| formula | space group | case | method | remark | result | measured |
|---|---|---|---|---|---|---|
| Bi1 O4 Th1 Y2 | P4/mmm, no. 123 | - | r²SCAN | - | calculated band gap Eg 0.0 eV | - |
| NiHfS2 | P3m1 | temperature: 600, doping: 21 | a relaxation time of 10 fs in r²SCAN with spin-orbit coupling | - | peak thermoelectric power factor (PF) for electrons at 600 K with a constant relaxation time of 10 fs 72.8 μW/(cm K²); (S²σ)_max for hole doping (CRTA, τ = 10 fs, T = 600 K) 11.8 μW/(cm K²) | - |
| AgSbP2Se6 | P21 | - | r²SCAN | - | high-frequency dielectric constant ε∞ 8.80; min. optical phonon freq. (Γ point) 34 cm^-1; ω_max(Γ) with LO–TO splitting 482 cm^-1 | - |
| SrMg2Al2 | I4/mmm | - | r²SCAN | - | net spin moment 0.0 μ_B/atom | - |
| C7 Lu5 Re2 | Cmmm, no. 65 | - | r²SCAN | - | theoretical density 11.89 g/cm3; energy above the convex hull of competing phases -39 meV per atom; cohesive energy of the solid 6.98 eV per atom; N(EF) 0.19 per eV per atom | - |
| Tc2Os7C | P63/mmc | - | r²SCAN | - | E_form 0.0 eV per atom | - |
| Na2 Pd1 | I4/mcm, no. 140 | - | r²SCAN | - | net spin moment 0.0 μ_B/atom | - |
| Ho2MgTiO6 | P21/c | - | GGA-PBEsol | 4f levels left out | calculated minimum direct band gap 2.02 eV | - |
| Be1 Cl1 I1 | I212121, no. 24 | - | rev-vdW-DF2 | - | net spin moment 0.0 μ_B/atom | - |
| RbAlO2 | Fd-3m | - | r²SCAN | without LO-TO splitting | top zone-centre optical mode 950 cm^-1 | - |
| Tl2WO4 | P-3m1 | - | r²SCAN | - | conduction-band effective mass 1.12 m₀ | - |
| O4 Rh2 Sr1 | Pmmn, no. 59 | temperature: 300, grain: 20, mass of: Sr, mass: 40.1 | Boltzmann equation in r²SCAN, with Sr's mass set to 40.1 | - | average lattice thermal conductivity at room temperature (BTE, r2SCAN) with the atomic mass of one element changed 26.25 W/m·K; lattice thermal conductivity along the most conductive direction at room temperature (BTE, r2SCAN, atomic mass of one element changed) 41.62 W/m·K; κ_lat along the lowest-conductivity axis (T = 300 K, BTE, r²SCAN, mass of one atomic species changed) 8.37 W/m·K; lattice thermal conductivity anisotropy κ_max/κ_min at room temperature with one element's mass changed (BTE, r2SCAN) 4.97; direction-averaged κL at room temperature without isotope scattering (r2SCAN phonon BTE, modified atomic mass for one element) 26.35 W/m·K; mean phonon Γ/ω at room temperature (r2SCAN BTE, atomic mass of one species altered) 0.7 % | - |
| Ag3 Rb1 Te2 | C2/m, no. 12 | - | r²SCAN+rVV10 | - | theoretical density 6.55 g/cm3; energy above the convex hull of competing phases -19 meV per atom; cohesive energy of the solid 3.01 eV per atom | - |
| Mn1 Pd2 Te1 | Fm-3m, no. 225 | - | r²SCAN | - | current spin polarization 0.0 %; minimum plasma frequency over all directions 2.17 eV; largest plasma energy ħω_p along any direction 2.17 eV; resistivity–mean free path product 48.2 10⁻¹⁶ Ω m²; (ρλ)_min (best transport axis) 48.2 10⁻¹⁶ Ω m²; resistivity × electron MFP, worst axis 48.2 10⁻¹⁶ Ω m² | - |
| gamma-manganese(IV) oxide | C2/m, no. 12 | - | r²SCAN+U | - | theoretical density 4.97 g/cm3 | MnO2 (pyrolusite, P42/mnm): density 5 g/cm³ (specific gravity) |
| Ga1 Na1 Rb2 Sb2 | Ibam, no. 72 | - | r²SCAN+rVV10 with independent particles and G0W0's gap, at 1064 nm | - | refractive-index anisotropy Δn at 1064 nm (when below the direct energy gap) 0.252; index of refraction at λ = 1064 nm (if hν is below the direct bandgap) 2.83 | - |
| cherepanovite (rhodium monoarsenide) | - | - | r²SCAN, for the best-conducting or the mean polarisation | - | lowest plasmon excitation energy (polarization-averaged or polarized along the best-conducting direction) 21.60 eV | - |
| Cl6 Hg1 Pd1 | P42/m, no. 84 | spin-unpolarized | r²SCAN+rVV10 | - | average volume per atom 23 Å³/atom | - |
| CaSeO2 | P-1 | - | optB86b-vdW | - | E_form -1.9 eV per atom | - |
| Br6 Ca1 Hf1 | R-3, no. 148 | - | r²SCAN+rVV10 | - | E_form -1.8 eV per atom | - |
| Al1 B1 Na2 S4 | P2/c, no. 13 | - | HSE06 | - | calculated band gap Eg 3.9 eV | - |
| Br1 Cl1 S2 Sc2 | Pmm2, no. 25 | - | HSE06 | - | calculated band gap Eg 3.0 eV | - |
| As1 Na2 P1 Zn2 | P-6m2, no. 187 | - | GGA-PBEsol | - | average volume per atom 21 Å³/atom | - |
| CuInGe2P4 | Pc | - | r²SCAN | - | E_form -0.2 eV per atom | - |